Calculated properties

| compound | symmetry | case | method | computed VBM–CBM gap [eV] |
|---|---|---|---|---|
| Ge2N4Si | #122 | +3% uniaxial strain along [100], other dimensions held | HSE06@PBE | 3.41 |
| MgHfOs2C4 (magnesium hafnium osmium carbide) | #99 | - | DFT (LDA) | 0.00 |
| AsO3Ru | #160 | +1.6% biaxial strain in the (0001) plane | DFT (PBE) | 0.00 |
| GeO8Sn3 | #47 | - | HSE06@PBE | 2.61 |
| CaGe2 | P-3m1 | - | PBE+D3 | 0.00 |
| TaNb4N5 (tantalum niobium nitride) | #38 | +1.6% biaxial strain in the (001) plane | DFT (r2SCAN) | 0.00 |
| MgCd2HgS4 (magnesium cadmium mercury sulfide) | #1 | - | HSE06@PBE | 2.11 |
| TaS2 (tantalum sulfide) | - | two-dimensional structure | hybrid DFT (HSE06) | 0.00 |